Task: estimate the HSE06 hybrid DFT result for AgAuGa₂Se₄ in I4̄, no. 82.
Answer: enthalpy of formation -0.50 eV per atom